| compound | space group | case | theory | remark | result | experiment |
|---|---|---|---|---|---|---|
| hexagonal Zn2Sc2O5 | P63/mmc, no. 194 | -2.25% biaxial strain parallel to (11-20) | GGA-PBE | - | strain along the (11-20) plane normal 2.314 % | - |
| orthorhombic SnSi5 | Imm2, no. 44 | - | MACE-MPA-0 (machine-learned potential) | without LO-TO splitting | highest Γ-point phonon frequency 424 1/cm | - |
| tetragonal SbSe3 | P4/mmm, no. 123 | applied [001]–[100] shear of +5.4% | PBEsol+D3+SOC | - | density of states within about 0.2 eV of the Fermi energy 0.562 states/eV per atom | - |
| α-elemental gallium | - | -2.4% biaxial strain parallel to (001) | MS2 | - | calculated band gap 0.00 eV | unstrained Ga (Cmce): band gap 0 eV (a metal, no gap) |
| orthorhombic CoMnNiO4 | Imma, no. 74 | - | PBE+U | - | total magnetic moment per atom 0.29 μB/atom | - |
| cubic lanthanum monoselenide | Fm-3m, no. 225 | in the LaTe lattice | GGA-PBE | without LO-TO splitting | highest Γ-point phonon frequency 118 1/cm | - |
| trigonal NbW3Se4Te4 | P3m1, no. 156 | - | SevenNet-0 (machine-learned potential) | doubtful: it includes the strain energy of another functional's geometry | formation energy -0.44 eV atom⁻¹ | - |
| tetragonal InGaY2N4 | P-42m, no. 111 | - | GGA-PBE | - | wavenumber of the lowest-lying optical phonon at the Brillouin zone centre (negative if imaginary) 122.4 1/cm | - |
| monoclinic Ru5Cu2Al3 | P2/m, no. 10 | - | GGA-PBE | - | density of states within about 0.2 eV of the Fermi energy 1.048 states/eV per atom | - |
| monoclinic In3AlP2As2 | C2, no. 5 | - | GGA-PBEsol | - | V/N 25.3 Å3/atom | - |
| orthorhombic PtNiAlAs | Pmn21, no. 31 | -0.75% biaxial strain parallel to (001) | GGA-PBE | - | density of states within about 0.2 eV of the Fermi energy 0.317 states/eV per atom; E_strain 0.884 meV per atom; average in-plane stress (σxx + σyy)/2 (tensile > 0) -1.300 GPa | - |
| MnFePt2 | I-4m2 | -0.5% uniaxial strain along [001] | RPBE | - | total magnetic moment per atom 0.13 μB/atom | - |
| PbMnCl2I2 | - | sheet, +4.8% biaxial strain in its plane | GGA-PBEsol | - | ionization potential (IP) 6.01 eV | - |
| orthorhombic PbSnSSe | Pmm2, no. 25 | -1.5% biaxial strain parallel to (001) | GGA-PBE | without LO-TO splitting | highest Γ-point phonon frequency 165 1/cm | - |
| Ga5Al3Se8 | P3m1 | -2% biaxial strain in the (0001) plane | r2SCAN+rVV10 | - | electron band mass 0.60 m0 | - |
| Ga3AlAs4 | Cm | +0.5% biaxial strain in the (001) plane | HSE06@PBE | - | calculated direct band gap 1.432 eV | Ga0.75Al0.25As (alloy, F-43m): band gap 1.81 eV (film, 300 K, direct, reflectivity) |